Calculated properties

Q: What does r²SCAN give for Ti$_2$Ru$_2$C$_3$N (Cmmm)?
A: The computed bandgap is 0.00 eV.

Task: estimate the DFT-LDA result for HfNi$_2$Si$_2$ (I4/mmm) (at 10 GPa).
Answer: volume 12.4 Å³/atom

Q: What does r²SCAN+D3(BJ)-ATM give for BaBeGeO$_4$ (Cm)?
A: The electron effective mass m* is 0.47 mₑ.

Q: What does GGA-PBEsol give for MgCuIn (F$\bar{4}$3m) (remark: without LO-TO splitting)?
A: The highest optical phonon frequency at Γ is 225 cm-1.